Calculated properties

A Ga atom (bonded to 5 O; 3.17 Å from the defect) at an O vacancy (charge +2; the missing O was bonded to 2 In, 1 Ga and 1 Zn; nearest metals In at 2.3 Å, In at 2.3 Å, Zn at 2.5 Å, Ga at 2.9 Å and Ga at 3.2 Å) in amorphous InGaZnO4 was studied in HSE06 on r2SCAN geometries (remark: such values missed their lab check; a learned potential made the glass), where its quadrupole coupling C_Q of ⁷¹Ga equals -15.4 MHz.